Simulation summary

| crystal | symmetry | theory | result |
|---|---|---|---|
| Ni₃Ta | P2₁/m | AM05 | spin contribution to the Ni magnetic moment 0.00 Bohr magnetons |
| Ni2VGa | Fm-3m | r²SCAN0 | spin contribution to the Ni magnetic moment 1.08 Bohr magnetons; spin contribution to the V magnetic moment 1.94 Bohr magnetons |
| CoLi₃MnNiO₆ | C2 | RPBE | spin contribution to the Ni magnetic moment 1.51 Bohr magnetons; spin contribution to the Mn magnetic moment 2.50 Bohr magnetons |
| rhombohedral nickel subsulfide | - | AM05 | spin contribution to the Ni magnetic moment 0.00 Bohr magnetons |